r2SCAN predicts that an H atom (neighbours Ga at 1.54 Å (which has 3 O), Zn at 2.07 Å (4 O); nearest O at 2.17 and 2.71 Å) at an O vacancy holding one H (charge +1; as H on metal; the missing O was bonded to 2 Ga and 1 Zn; nearest metals Ga at 2.1 Å, Zn at 2.4 Å, Ga at 2.5 Å, Ga at 2.6 Å and Zn at 3.2 Å) in a-Ga-Zn-O (cation ratio Ga:Zn = 2:1) (remark: such values missed their lab check, which had only other elements; a learned potential made the glass) has a nuclear quadrupole coupling constant C_Q of ²H of 0.075 MHz and an electric field gradient asymmetry parameter of 0.23. r2SCAN gives an H atom (neighbours Zn at 1.67 Å (which has 3 O), Zn at 1.76 Å (3 O); nearest O at 2.90 and 3.04 Å) at an O vacancy holding two H (charge +2; as one H on metal and a hydroxyl; the missing O was bonded to 4 Zn; nearest metals Zn at 1.9 Å, Zn at 1.9 Å, Zn at 2.3 Å, Zn at 2.9 Å and Zn at 3.1 Å) in a-Ga-Zn-O (cation ratio Ga:Zn = 1:5) (remark: such values missed their lab check, which had only other elements; a learned potential made the glass) a nuclear quadrupole coupling constant C_Q of ²H of 0.046 MHz and an electric field gradient asymmetry parameter of 0.68. HSE06 on r²SCAN geometries gives an H atom (neighbours In at 1.77 Å (which has 4 O), In at 2.26 Å (5 O); nearest O at 2.76 and 2.83 Å) at an O vacancy holding two H (charge +2; as one H on metal and a hydroxyl; the missing O was bonded to 4 In; nearest metals In at 2.1 Å, In at 2.3 Å, In at 2.3 Å, In at 2.7 Å and Zn at 3.7 Å) in amorphous In-Zn oxide (In:Zn = 2:1) (remark: such values missed their lab check, which had only other elements; a learned potential made the glass) a nuclear quadrupole coupling constant C_Q of ²H of 0.064 MHz and an electric field gradient asymmetry parameter of 0.10. LAK on r²SCAN geometries predicts that an H atom (of a hydroxyl; nearest O at 0.999 and 1.66 Å; its O has Zn at 1.94 Å (which has 4 O), In at 2.06 Å (6 O)) at interstitial H (charge +1; as a hydroxyl; nearest metals Zn at 2.3 Å, Zn at 2.5 Å, In at 2.6 Å, In at 2.9 Å and Zn at 2.9 Å) in amorphous In-Zn oxide (In:Zn = 1:3) (remark: such values missed their lab check, which had only other elements; a learned potential made the glass; includes a lasting rearrangement of the glass) has a nuclear quadrupole coupling constant C_Q of ²H of 0.191 MHz and an electric field gradient asymmetry parameter of 0.09. r2SCAN predicts that an H atom (neighbours Ga at 1.58 Å (which has 4 O); nearest O at 2.61 and 2.63 Å) at an O vacancy holding one H (charge +1; as H on metal; the missing O was bonded to 1 In and 2 Ga; nearest metals Ga at 1.9 Å, Ga at 2.2 Å, In at 2.8 Å, In at 3.4 Å and In at 3.5 Å) in amorphous indium gallium zinc oxide with an atomic ratio of In:Ga:Zn = 3:1:1 (remark: such values missed their lab check, which had only other elements; a learned potential made the glass) has a nuclear quadrupole coupling constant C_Q of ²H of 0.071 MHz and an electric field gradient asymmetry parameter of 0.17. HSE06 on r²SCAN geometries predicts that an H atom (neighbours Ga at 1.83 Å (which has 3 O), In at 1.86 Å (5 O), Ga at 2.11 Å (4 O); nearest O at 2.48 and 2.52 Å) at an O vacancy holding one H (charge -1; as H on metal; the missing O was bonded to 1 In and 2 Ga; nearest metals Ga at 1.3 Å, Ga at 1.8 Å, In at 2.4 Å, Ga at 3.1 Å and Ga at 3.6 Å) in a-In-Ga-O (cation ratio In:Ga = 1:5) (remark: such values missed their lab check, which had only other elements; a learned potential made the glass; the structure isn't a minimum in HSE06; it may ionize in a larger cell; metals trap two of the electrons, and in HSE06 such forms are almost never as stable as charge +1) has a nuclear quadrupole coupling constant C_Q of ²H of -0.045 MHz and an electric field gradient asymmetry parameter of 0.38. HSE06 on r²SCAN geometries gives an H atom (neighbours In at 1.86 Å (which has 4 O), In at 2.02 Å (5 O); nearest O at 2.75 and 2.78 Å) at an O vacancy holding two H (charge 0; as two H on metals; the missing O was bonded to 2 In, 1 Ga and 1 Zn; nearest metals In at 2.0 Å, In at 2.2 Å, Ga at 2.3 Å, Zn at 2.8 Å and Ga at 3.3 Å) in amorphous indium gallium zinc oxide with an atomic ratio of In:Ga:Zn = 3:1:2 (remark: such values missed their lab check, which had only other elements; a learned potential made the glass; includes a lasting rearrangement of the glass) a nuclear quadrupole coupling constant C_Q of ²H of 0.057 MHz and an electric field gradient asymmetry parameter of 0.20. LAK on r²SCAN geometries predicts that an H atom (neighbours In at 1.80 Å (which has 4 O), In at 1.93 Å (5 O); nearest O at 2.55 and 2.72 Å) at interstitial H (charge -1; as H on metal; nearest metals In at 1.8 Å, In at 1.9 Å, Zn at 2.8 Å, Ga at 2.9 Å and Zn at 3.2 Å) in amorphous indium gallium zinc oxide with an atomic ratio of In:Ga:Zn = 5:1:3 (remark: such values missed their lab check, which had only other elements; a learned potential made the glass; usually not the lowest form at this charge) has a nuclear quadrupole coupling constant C_Q of ²H of 0.072 MHz and an electric field gradient asymmetry parameter of 0.18. HSE06 on r²SCAN geometries predicts that an H atom (neighbours Zn at 1.81 Å (which has 3 O), In at 1.93 Å (5 O); nearest O at 2.76 and 2.79 Å) at an O vacancy holding one H (charge +1; as H on metal; the missing O was bonded to 2 In and 2 Zn; nearest metals Zn at 1.7 Å, In at 2.0 Å, In at 2.6 Å, Zn at 2.8 Å and Zn at 3.0 Å) in amorphous indium gallium zinc oxide with an atomic ratio of In:Ga:Zn = 5:1:6 (remark: such values missed their lab check, which had only other elements; a learned potential made the glass) has a nuclear quadrupole coupling constant C_Q of ²H of 0.060 MHz and an electric field gradient asymmetry parameter of 0.22. HSE06 on r²SCAN geometries gives an H atom (of a hydroxyl; nearest O at 0.977 and 1.91 Å; its O has In at 2.23 Å (which has 6 O), In at 2.26 Å (6 O), In at 2.48 Å (6 O)) at interstitial H (charge -1; as a hydroxyl; nearest metals In at 2.4 Å, In at 2.7 Å, In at 2.8 Å, Ga at 2.9 Å and In at 3.4 Å) in amorphous indium gallium zinc oxide with an atomic ratio of In:Ga:Zn = 10:1:1 (remark: such values missed their lab check, which had only other elements; a learned potential made the glass; the structure isn't a minimum in HSE06; it may ionize in a larger cell; metals trap two of the electrons, and in HSE06 such forms are almost never as stable as charge +1; includes a lasting rearrangement of the glass) a nuclear quadrupole coupling constant C_Q of ²H of 0.263 MHz and an electric field gradient asymmetry parameter of 0.03. r2SCAN gives an H atom (neighbours In at 1.76 Å (which has 4 O); nearest O at 2.52 and 2.60 Å) at an O vacancy with one H 2.1 Å away (charge -1; as H on metal; the missing O was bonded to 3 In; the metals nearest to the vacant site are In at 1.6 Å, In at 1.8 Å, In at 2.1 Å, In at 3.6 Å and In at 3.8 Å) in In$_{2}$O$_{3}$ in the amorphous phase (remark: such values missed their lab check, which had only other elements; a learned potential made the glass; it may ionize in a larger cell; metals trap two of the electrons, and in HSE06 such forms are almost never as stable as charge +1) a nuclear quadrupole coupling constant C_Q of ²H of 0.049 MHz and an electric field gradient asymmetry parameter of 0.15. HSE06 on r²SCAN geometries gives an H atom (of a hydroxyl; nearest O at 0.977 and 1.81 Å; its O has Ga at 1.91 Å (which has 5 O), Zn at 1.91 Å (4 O)) at interstitial H (charge -1; as a hydroxyl; nearest metals Ga at 2.3 Å, Zn at 2.4 Å, Ga at 2.6 Å, Ga at 3.1 Å and Zn at 3.2 Å) in a-Ga-Zn-O (cation ratio Ga:Zn = 5:1) (remark: such values missed their lab check, which had only other elements; a learned potential made the glass; metals trap two of the electrons) a nuclear quadrupole coupling constant C_Q of ²H of 0.254 MHz and an electric field gradient asymmetry parameter of 0.13. LAK on r²SCAN geometries gives an H atom (of a hydroxyl; nearest O at 0.979 and 2.02 Å; its O has Zn at 2.04 Å (which has 4 O), Zn at 2.05 Å (4 O), In at 2.14 Å (5 O)) at interstitial H (charge +1; as a hydroxyl; nearest metals In at 2.5 Å, Zn at 2.5 Å, Zn at 2.6 Å, Zn at 2.8 Å and Zn at 2.8 Å) in a-In-Zn-O (cation ratio In:Zn = 1:5) (remark: such values missed their lab check, which had only other elements; a learned potential made the glass; includes a lasting rearrangement of the glass) a nuclear quadrupole coupling constant C_Q of ²H of 0.251 MHz and an electric field gradient asymmetry parameter of 0.06.